Within GGA-PBE, N4Ti2VZr [P2/m] (-2% biaxial strain in the (010) plane) is found to have a total magnetic moment per atom of 0.11 μB per atom. FeLaS3 [R3m] was studied in LAK, where its total magnetic moment per atom equals 0.00 μB per atom. Within r2SCAN meta-GGA, Bi2MnO6V [C2/c] is found to have a total magnetic moment per atom of 0.60 μB per atom. Within DFT-LDA, Te3V2 [R-3] is found to have a total magnetic moment per atom of 0.76 μB per atom. Within GGA-PBE, ZrFePd [Imma] is found to have a total magnetic moment per atom of 0.51 μB per atom. Within GGA-PBE, AuCl6MnRb2 [P-3m1] is found to have a total magnetic moment per atom of 0.40 μB per atom. CoF4Mn [Cmm2] (+1.6% uniaxial strain along [010], other dimensions held) was studied in GGA-PBE, where its total magnetic moment per atom equals 0.00 μB per atom. In experiments on unstrained Fe (Im-3m), the saturation moment per atom is 2.22 μB (from saturation magnetisation). alpha-iron (-3.6% uniaxial strain along [001]) was studied in GGA-PBE, where its total magnetic moment per atom equals 2.07 μB per atom.